Crystal & Symmetry & System & Method & Remark & Result \\
\hline
zinc-blende BP & F-43m & O atom occupying a P lattice site, 1 in 27 & r²SCAN & - & net spin moment of the cell 0.999 μB; largest spin moment on one atom 0.312 μB \\
PtGa4 & Ccce & (110) surface, 10.1 Å film & PET-OMat-S (machine-learned potential) & - & surface energy 0.62 J/m2 \\
Sn$_{2}$Ge$_{2}$CSi$_{7}$ & Cm & - & GGA-PBE & doubtful: the cell and its end members may not have kept one structure & energy of mixing from Sn2Ge3Si7 and Sn2C3Si7 in the Cm structure 56.82 meV/atom \\
LiBa3N & P63/mmc & - & r²SCAN & - & volume 40.9 Å³/atom \\